r2SCAN predicts that Mg₂Ir₅InSi₂ (No. 127) has a mean net atomic charge of Mg from Bader analysis of 1.68 e, a mean net atomic charge of Ir from Bader analysis of -1.42 e, a mean net atomic charge of In from Bader analysis of 0.75 e and a mean net atomic charge of Si from Bader analysis of 1.50 e.